HSE predicts that the (001) surface of CoVO4 (space group C2/m) (17.8 Å film) (remark: doubtful: it includes the strain energy of another functional's geometry) has a surface energy of 0.89 J/m².